We ran phonons alone in r²SCAN, at 300 K on LiPt2Cu (space group Pmm2) and found that its mean free path of conduction electrons at room temperature with the r2SCAN meta-GGA is 18.4 nm.

We ran r2SCAN meta-GGA on BaGa2Ge2O8 (space group C2/c) and found that its net magnetization is 0.00 μ_B/atom.

When Pb(IO3)F (space group Pm) is calculated with r2SCAN meta-GGA, the V/N is 16.9 A^3/atom.

When half-Heusler ScPdSb (space group F-43m) is calculated with r²SCAN, of the electrons alone, the refractive index is 4.023 and the double refraction is 0.000.

We ran r2SCAN meta-GGA on Ba2FeNbO6 (BFN) (space group P4/mmm) and found that its formation energy is -2.84 eV atom⁻¹.

When Sr6Si2NH (space group I4/m) is calculated with HSE06 hybrid DFT, the computed smallest valence-to-conduction band separation at the same k-point is 0.97 eV.

When Rb2SbF5 (rubidium pentafluoroantimonate) (space group Cmcm) is calculated with r2SCAN meta-GGA (remark: without LO-TO splitting), the highest-frequency Γ mode without LO–TO splitting is 541 1/cm.

When CaPb2Br6 (space group P312) is calculated with rev-vdW-DF2, the formation energy is -1.29 eV atom⁻¹.

When Ba2(CN2)Br2 (space group C2/m) is calculated with r2SCAN meta-GGA, the computed band gap is 4.31 eV.

When YInS2 (space group R-3m) is calculated with HSE06 hybrid DFT, the computed band gap is 1.51 eV.

We ran r2SCAN meta-GGA on KNbO2 (space group P63/mmc) (gap: HSE06, wavelength: 589, thickness: 500) and found that its computed Kane energy EP of the lowest direct interband transition is 2.97 eV.

When Tm2NiPd3Pb2 (space group Pn-3m) is calculated with DFT (PBEsol), the formation energy is -0.60 eV atom⁻¹.

We ran a calculation of masses (PBEsol's bands fitted to HSE06's, without spin-orbit coupling) on Cd2GeSe4 (space group I-42m) and found that its assured HSE06 electron DOS effective mass is 0.20 m₀ and its HSE06-calculated limited DOS effective mass of electrons is 0.20 m₀.

We ran r²SCAN, of the electrons alone, at long wavelengths on BeCN2 (space group Fmm2) and found that its refractive index is 1.742 and its double refraction is 0.638.

We ran r2SCAN meta-GGA on Ti6PtTe (space group Pm-3) and found that its V/N is 16.6 A^3/atom.

We ran r2SCAN meta-GGA on pyrochlore Sn2Nb2O7 and found that its average effective mass of the heavier carrier is 4.59 m₀.